DFT results

| Formula | Space group | Case | Theory | Intraband plasma frequency [eV] |
|---|---|---|---|---|
| Ba9Sn5Br16 | R-3m | wavelength: 555, thickness: 200 | r²SCAN, from the optical spectrum | 2.67 |